Calculated properties

With BEEF-vdW on rev-vdW-DF2 geometries, we obtain for an ordered monolayer of the carboxylic acid C12H24O3 (R-COOH → RCOO* + ½ H2, R = 11-hydroxyundecyl) on uncoated RuAl(110) substrate (grafting density 3.19 molecules/nm², 2 per simulation cell) (remark: this kind of calculation missed its lab check; r2SCAN+rVV10's magnetism here may be an artefact; such changes were mostly too negative) a work function change upon coating of -0.98 eV. With DFT (r2SCAN), we obtain for a Zn atom (bonded to 4 O; 3.49 Å from the defect) at an O vacancy (charge 0; the missing O was bonded to 1 In and 2 Ga; nearest metals In at 1.3 Å, Ga at 1.8 Å, Ga at 2.4 Å, In at 3.3 Å and Zn at 3.5 Å) in amorphous phase of In-Ga-Zn-O with 2:3:1 cation stoichiometry (remark: not checked against measurements; a learned potential made the glass; with the core hole its sign may differ) an initial-state chemical shift of the Zn 1s binding energy from its mean in the defect-free film of -0.33 eV and an initial-state Zn 1s core-level shift (CLS) from the same atom's binding energy in the pristine structure of -0.05 eV. Calculations on the point defect C_O in bixbyite indium sesquioxide in Ia-3, No. 206 (charge +3, spin 1/2, about C1 symmetry, nucleus: In with 3 O at 2.01 to 2.32 Å and 1 C at 2.12 Å, with the most spin) with hybrid DFT (HSE06) (remark: this charge is never the stable one) yield a quadrupolar coupling constant CQ of ¹¹⁵In of 319 MHz, an EFG asymmetry (Vxx − Vyy)/Vzz of 0.26, a Voronoi spin population of the atom of 0.256 electrons, a s-projected spin magnetization within the atom's PAW sphere of 0.046 electrons, an integrated p spin density inside the atomic PAW sphere of 0.074 electrons and a d contribution to the site's PAW-sphere spin magnetisation of 0.014 electrons. With HSE06 on r2SCAN geometries, we obtain for a Zn atom (bonded to 4 O; 3.23 Å from the defect) at interstitial H (charge -1; as a hydroxyl; nearest metals In at 2.4 Å, In at 2.7 Å, In at 2.7 Å, In at 2.8 Å and Zn at 2.8 Å) in amorphous In-Zn-O with In:Zn = 2:1 (remark: such values missed their lab check; a learned potential made the glass; the structure isn't a minimum in HSE06; it may ionize in a larger cell; metals trap two of the electrons, and in HSE06 such forms are almost never as stable as charge +1) a ⁶⁷Zn C_Q of 23.5 MHz.